[optB88-vdW//rev-vdW-DF2] the reaction CH2C(C)O* + O* → CHC(C)O* + OH* on Mo(110) (remark: the same calculation in rev-vdW-DF2 missed its lab check): activation energy relative to the separately adsorbed reactants = 1.86 eV
[RPBE//rev-vdW-DF2] reaction Ta(N(CH3)2)(NH)* + H* → Ta(NH)* + HN(CH3)2* on N-terminated ε-TaN(10-11) (remark: the saddle is only one stage's, and another may be higher; DFT didn't follow the whole path): activation energy relative to the separately adsorbed reactants = 2.00 eV
[r2SCAN+rVV10//rev-vdW-DF2] reaction PhEt* + O* → cyclo[C(CHCH3)CHCHCHCHCH]* + OH* on Ru(10-11), PhEt: ethylbenzene (remark: the same calculation in rev-vdW-DF2 missed its lab check): activation energy relative to the separately adsorbed reactants = 1.34 eV
[optB88-vdW//rev-vdW-DF2] surface reaction HCOOH(ads) + Cl(ads) → HCOO(ads) + HCl(ads) on Ir(111) (remark: the same calculation in rev-vdW-DF2 missed its lab check; the top lies below the separated reactants or products): activation energy relative to the separately adsorbed reactants = 0.30 eV
[RPBE//rev-vdW-DF2] reaction Co(Cp)* + O* → Co* + cyclo[CH(O)CHCHCHCH]* on Co(0001) (remark: the saddle is only one stage's, and another may be higher; a lower path, on which other bonds change too, may exist; DFT didn't follow the whole path): activation energy relative to the separately adsorbed reactants = 3.04 eV
[r2SCAN+rVV10//rev-vdW-DF2] reaction Rh(C2H4)2(Cp)* + O* → Rh(cyclo[CCHCHCHCH])(C2H4)2* + OH* on Rh(111) (remark: the same calculation in rev-vdW-DF2 missed its lab check; the slab's lower magnetic state isn't used): activation energy relative to the separately adsorbed reactants = 1.24 eV
[RPBE//rev-vdW-DF2] reaction Ti(CH3CH(CH3)O)2* + H* → Ti(CH3CH(CH3)O)* + CH3CH(CH3)OH* on Al-terminated Al3Ti(110) (remark: the saddle is only one stage's, and another may be higher; DFT didn't follow the whole path): activation energy relative to the separately adsorbed reactants = 1.83 eV
[RPBE//rev-vdW-DF2] TiHI3* + H* → TiI3* + H2* over the Al-terminated γ-TiAl (110) surface (remark: the saddle is only one stage's, and another may be higher; a lower path, on which other bonds change too, may exist; DFT didn't follow the whole path): activation energy relative to the separately adsorbed reactants = 1.32 eV
[RPBE//rev-vdW-DF2] surface reaction H2O2(ads) + Cl(ads) → OOH(ads) + HCl(ads) on Ni(111) (remark: only an estimate, as no saddle converged; a reactant or product has no intact minimum): activation energy relative to the separately adsorbed reactants = 1.13 eV
[rev-vdW-DF2] reaction TiBr4* + SiCl3* → TiBr3* + SiBrCl3* on Si/Ti-terminated C54-TiSi2(131) (axes a < b < c) (remark: this method missed its lab check; close to its periodic image, so may depend on the cell's size; further bonds break past the saddle; the top lies below the separated reactants or products): activation energy relative to the separately adsorbed reactants = 1.43 eV
[optB88-vdW//rev-vdW-DF2] the reaction Si2H6* + Br* → SiH3SiH2* + HBr* on Si-terminated NbSi2(10-12) (remark: the same calculation in rev-vdW-DF2 missed its lab check): activation energy relative to the separately adsorbed reactants = 1.52 eV
[rev-vdW-DF2] SiCH3* + H* → CH4* + Si* on an Co/Si-terminated CoSi(100) slab (remark: this method missed its lab check): activation energy relative to the separately adsorbed reactants = 1.63 eV
[optB88-vdW//rev-vdW-DF2] reaction step RhCl(CO)2* + Al(CH3CH(CH2)CH3)2* → Rh(CO)2* + Al(CH3CH(CH2)CH3)2Cl* on RhAl(110) with both Al and Rh in the terminating layer (remark: the same calculation in rev-vdW-DF2 missed its lab check): activation energy relative to the separately adsorbed reactants = 0.42 eV
[RPBE//rev-vdW-DF2] IrF6* + AlCl3* → IrF5* + AlCl3F* step on the (110) surface of IrAl with mixed Al/Ir termination (remark: the surface itself rearranges; only an estimate, as no saddle converged): activation energy relative to the separately adsorbed reactants = 0.69 eV
[optB88-vdW//rev-vdW-DF2] elementary step SiF* + H* → HF* + Si* on Mo5Si3(110) with Si termination (remark: the same calculation in rev-vdW-DF2 missed its lab check): activation energy relative to the separately adsorbed reactants = 2.53 eV
[optB88-vdW//rev-vdW-DF2] surface reaction CHCHCHCHCHCHCHCH(ads) + O(ads) → CHCHCHCHCHCHCCH(ads) + OH(ads) on Cu(111) (remark: the same calculation in rev-vdW-DF2 missed its lab check): activation energy relative to the separately adsorbed reactants = 1.21 eV